DFT results

At the r²SCAN+rVV10 level, Ag2AuFrS2 (C2/m, no. 12) shows a n(Ag 4d) per atom summed over filled states of 9.8, a mean energy of the filled silver 4d states measured from the valence band edge of -3.89 eV, a n(Au 5d) per atom summed over filled states of 9.6, a mean energy of the filled gold 5d states measured from the valence band edge of -3.56 eV, a n(S 3p) per atom summed over filled states of 4.8 and a mean energy of the filled sulfur 3p states measured from the valence band edge of -2.88 eV.

At the r²SCAN+rVV10 level, Br5PdPt (C2/m, no. 12) shows a DOS(E_F) (with SOC) of 0.18 per eV per atom.

According to r2SCAN, Ca5Ge4 (C2/m) has a n(Ge 4s) per atom summed over filled states of 1.6, a mean energy of the filled germanium 4s states measured from the Fermi level of -8.46 eV, a n(Ge 4p) per atom summed over filled states of 3.8 and a mean energy of the filled germanium 4p states measured from the Fermi level of -2.32 eV.

According to r²SCAN+rVV10, C10H16MgO14 (P2/m, no. 10) has a conduction-band effective mass of 2.90 m_e.